Calculated properties

Calculations on Ba4BiS2 in Cmcm with r²SCAN+rVV10 yield a calculated band-gap energy (incl. SOC) of 0.00 eV. Calculations on CsBiSiS4 in P21/c, #14 with DFT-HSE06 yield a calculated Eg^dir of 3.26 eV, a calculated band-gap energy (incl. SOC) of 2.64 eV and a calculated minimum vertical band gap in the presence of SOC of 2.72 eV. With r²SCAN+rVV10 shifted to the HSE06 gap, we obtain for Rb2Cu2PaSe4 in C2/m, #12 a RI (long-wavelength limit) of 2.39, an optical permittivity ε_opt of 5.73, a RI at 589 nm of 2.57, a birefringence Δn at long wavelengths of 0.243, a birefringence (λ = 589 nm) of 0.310 and a direct absorption edge (α = 1 μm⁻¹) of 2.00 eV. With DFT-r2SCAN, we obtain for CuAu4Ga2 in R-3m a worst-axis resistivity scaling figure of merit ρ0 × λ of 13.7 ×10⁻¹⁶ Ω m².